Simulation summary

Ru$_{5}$La$_{2}$B$_{4}$ in Fmmm, (010) surface | r²SCAN | surface energy per unit area: 1.5 J/m²
ZnAlON in Pmc21 | HSE | calculated band-gap energy: 3.4 eV